[r2SCAN meta-GGA] tetragonal BaLiPt (P4/nmm): E_f = -0.6 eV/atom